Computed values

r²SCAN predicts that a neutral vacancy on the O sublattice (V<sub>O</sub>) (site 4 of 4) in kaliochalcite (KH<sub>3</sub>Cu<sub>2</sub>S<sub>2</sub>O<sub>10</sub>) (36-atom simulation cell, with respect to the elemental phases) has a defect formation enthalpy ΔH<sub>f</sub> of 3.02 eV. MS-B86bl gives neutral interstitial Se (Se<sub>i</sub>) in BiSb<sub>5</sub>Se<sub>3</sub>Te<sub>6</sub> (P3m1, trigonal) (45-atom simulation cell, with respect to the elemental phases) (remark: doubtful: it includes the strain energy of another functional's geometry) a defect formation enthalpy ΔH<sub>f</sub> of 1.14 eV. r2SCAN+rVV10 gives a neutral vacancy on the Au sublattice (V<sub>Au</sub>) in AuGeAs<sub>2</sub> (I-42d, tetragonal) (32-atom simulation cell, with respect to the elemental phases) a defect formation enthalpy ΔH<sub>f</sub> of 0.98 eV. TM predicts that a neutral vacancy on the Sb sublattice (V<sub>Sb</sub>) in a sheet of InSbSe<sub>3</sub> (35-atom simulation cell, with respect to the elemental phases) (remark: doubtful: it includes the strain energy of another functional's geometry) has a defect formation enthalpy ΔH<sub>f</sub> of 1.88 eV. GGA-PBEsol predicts that neutral interstitial Si (Si<sub>i</sub>) in Hf<sub>2</sub>ZrPd<sub>4</sub>Si<sub>4</sub> (C2/m, monoclinic) (33-atom simulation cell, with respect to the elemental phases) has a defect formation enthalpy ΔH<sub>f</sub> of 2.98 eV. HSE06 gives a neutral vacancy on the Si sublattice (V<sub>Si</sub>) (site 1 of 3) in TiSi<sub>3</sub>O<sub>8</sub> (Pmmm, orthorhombic) (36-atom simulation cell, with respect to the elemental phases) (remark: doubtful: it includes the strain energy of another functional's geometry) a defect formation enthalpy ΔH<sub>f</sub> of 15.37 eV. HSE06+D3(BJ) predicts that a neutral vacancy on the Sc sublattice (V<sub>Sc</sub>) (4-fold site) in Sc<sub>2</sub>I<sub>3</sub> (C2/m, monoclinic) (supercell size: 30 atoms, chemical potential limit: Sc-rich) (remark: doubtful: it includes the strain energy of another functional's geometry) has a defect formation enthalpy ΔH<sub>f</sub> of 2.80 eV. MACE-MPA-0 (machine-learned potential) gives a neutral vacancy on the Pd sublattice (V<sub>Pd</sub>) (site 3 of 5) in ZrPd<sub>14</sub>Au (P4/mmm, tetragonal) (32-atom simulation cell, with respect to the elemental phases) a defect formation enthalpy ΔH<sub>f</sub> of 1.28 eV. HSE06 gives a neutral vacancy on the Si sublattice (V<sub>Si</sub>) (site 1 of 2) in SnSi<sub>3</sub>C<sub>2</sub>Ge<sub>2</sub> (Fmm2, orthorhombic) (32-atom simulation cell, with respect to the elemental phases) (remark: doubtful: it includes the strain energy of another functional's geometry) a defect formation enthalpy ΔH<sub>f</sub> of 0.00 eV. r²SCAN predicts that a neutral Tl-on-Ta antisite in KTl2TaSe4 (I-42m) (32-atom cell, from the pure elements) has a defect formation enthalpy ΔH<sub>f</sub> of 4.42 eV. GGA-PBEsol predicts that neutral interstitial N (N<sub>i</sub>) in Ta<sub>2</sub>CN (P-6m2, hexagonal) (32-atom simulation cell, with respect to the elemental phases) has a defect formation enthalpy ΔH<sub>f</sub> of -0.73 eV. SevenNet-l3i5 (machine-learned potential) gives a neutral vacancy on the Ni sublattice (V<sub>Ni</sub>) (site 2 of 3) in CoPt<sub>6</sub>Ni<sub>5</sub> (P4/mmm, tetragonal) (48-atom simulation cell, with respect to the elemental phases) a defect formation enthalpy ΔH<sub>f</sub> of 0.91 eV. r2SCAN+SOC predicts that a neutral vacancy on the Al sublattice (V<sub>Al</sub>) (next to 4 N) in Ga<sub>3</sub>Al<sub>3</sub>N<sub>5</sub>P (Cm, monoclinic) (36-atom simulation cell, with respect to the elemental phases) (remark: doubtful: it includes the strain energy of another functional's geometry) has a defect formation enthalpy ΔH<sub>f</sub> of 7.55 eV. PET-OMat-S (machine-learned potential) predicts that a neutral vacancy on the Nb sublattice (V<sub>Nb</sub>) in Ti<sub>2</sub>NbRh<sub>3</sub> (P4/mmm, tetragonal) (24-atom simulation cell, with respect to the elemental phases) has a defect formation enthalpy ΔH<sub>f</sub> of 2.11 eV. GGA-PBEsol gives a neutral Au-on-Pt antisite (site 1 of 3) in Pt5AuZn2 (Pbam) (32-atom cell, from the pure elements) a defect formation enthalpy ΔH<sub>f</sub> of 0.18 eV. AM05 gives a neutral vacancy on the Hf sublattice (V<sub>Hf</sub>) in Y<sub>2</sub>HfRh<sub>2</sub> (P4/mbm, tetragonal) (30-atom simulation cell, with respect to the elemental phases) (remark: doubtful: it includes the strain energy of another functional's geometry) a defect formation enthalpy ΔH<sub>f</sub> of 2.05 eV. HSE06 predicts that a neutral O vacancy (site 3 of 3) in KVS2O8 (C2/m) (36-atom cell, from the pure elements) (remark: doubtful: it includes the strain energy of another functional's geometry) has a defect formation enthalpy ΔH<sub>f</sub> of 3.30 eV. vdW-DF3-opt2 gives a neutral In vacancy in Hf4InGeN2 (P-6m2) (32-atom cell, from the pure elements) (remark: doubtful: it includes the strain energy of another functional's geometry) a defect formation enthalpy ΔH<sub>f</sub> of 2.43 eV. vdW-DF-cx predicts that a neutral vacancy on the Ta sublattice (V<sub>Ta</sub>) in iron(II) tantalate (C2/m, monoclinic) (36-atom simulation cell, with respect to the elemental phases) (remark: doubtful: it includes the strain energy of another functional's geometry) has a defect formation enthalpy ΔH<sub>f</sub> of 7.35 eV. MACE-MPA-0 (machine-learned potential) gives a neutral vacancy on the C sublattice (V<sub>C</sub>) (next to 3 Al and 3 Ta) in Al<sub>4</sub>Ta<sub>2</sub>C<sub>5</sub> (C2/m, monoclinic) (33-atom simulation cell, with respect to the elemental phases) a defect formation enthalpy ΔH<sub>f</sub> of 0.52 eV. SevenNet-l3i5 (machine-learned potential) predicts that a neutral vacancy on the Ti sublattice (V<sub>Ti</sub>) (site 1 of 3) in Ti<sub>5</sub>O (C2/c, monoclinic) (supercell size: 36 atoms, chemical potential limit: Ti-rich) has a defect formation enthalpy ΔH<sub>f</sub> of 1.37 eV. SevenNet-l3i5 (machine-learned potential) predicts that a neutral Al-on-As antisite (next to 1 Al and 3 Ga) in Ga5Al2As3Sb4 (Imm2) (28-atom cell, from the pure elements) has a defect formation enthalpy ΔH<sub>f</sub> of 1.71 eV. BEEF-vdW predicts that a neutral vacancy on the U sublattice (V<sub>U</sub>) in UGeTe (I4/mmm, tetragonal) (30-atom simulation cell, with respect to the elemental phases) (remark: doubtful: it includes the strain energy of another functional's geometry) has a defect formation enthalpy ΔH<sub>f</sub> of 2.66 eV. BEEF-vdW predicts that neutral Ta on the Ni site (Ta<sub>Ni</sub>) in TaCo<sub>2</sub>Ni (P4/mmm, tetragonal) (32-atom simulation cell, with respect to the elemental phases) (remark: doubtful: it includes the strain energy of another functional's geometry) has a defect formation enthalpy ΔH<sub>f</sub> of 2.09 eV.